Calculated properties

At the r2SCAN+rVV10 level, the reaction Al (adatom) + Ga (top layer) → Al (top layer) + Ga (adatom) (incorporation of an adatom) on clean GaSb(110) (1.58 nm² cell) shows an average Al adatom–substrate bond length of 2.96 angstrom and an average bond length between Al in the topmost layer and the host atoms of 2.67 angstrom.